DFT results

As2Se3 (P-3m1) / HSE06 with spin–orbit coupling / Seebeck coefficient at zero doping and T = 600 K -276 μV/K / Seebeck coefficient at zero doping and T = 900 K -166 μV/K
AsPSiZn (Cc, no. 9) / r²SCAN with spin–orbit coupling / thermoelectric power of the undoped crystal along its lowest-resistivity direction at 900 K -18 μV/K / 900 K undoped thermopower along the axis of second-highest σ -160 μV/K / intrinsic thermopower along the third most conductive direction at 900 K -126 μV/K
pyrite-type As₂Ni (Pa3̄, no. 205) / r²SCAN with spin–orbit coupling (remark: The undoped crystal's own electrons and holes change the coefficient by 10 μV/K or more up to 10²¹ per cm³ at 300 K, up to 10²¹ at 600 K and up to 10²¹ at 900 K, and the second set's often at heavier doping and lower temperature too. Those values hang on the overlap, and on giving electrons and holes the same relaxation time. r2SCAN can close a real gap. HSE06 gives these bands no gap) / Seebeck coefficient at zero doping and T = 300 K 28 μV/K / Seebeck coefficient at zero doping and T = 600 K 40 μV/K / Seebeck coefficient at zero doping and T = 900 K 40 μV/K
Cd₂CuInS₄ (I4̄2m, no. 121) / r²SCAN with spin–orbit coupling (remark: The undoped crystal's own electrons and holes change the coefficient by 10 μV/K or more up to 10¹⁸ per cm³ at 600 K and up to 10¹⁹ at 900 K, and the second set's often at heavier doping and lower temperature too. Those values, of which some even have their sign reversed, hang on the gap, and on giving electrons and holes the same relaxation time. r2SCAN usually makes a gap too narrow. HSE06 gives these bands a gap of 1.47 eV) / Seebeck coefficient at zero doping and T = 600 K -401 μV/K / Seebeck coefficient at zero doping and T = 900 K -267 μV/K